DFT results

DFT-r2SCAN gives a random alloy of GaP0.923N0.077 in F-43m a mixing energy per atom (ΔE$_{mix}$) of 46.5 meV atom⁻¹, a regular solution parameter Ω of 1.311 eV per shared site, a ρ$_{calc}$ of 4.25 g/cm3 and a relative volume deviation from Vegard's law of -0.2 %.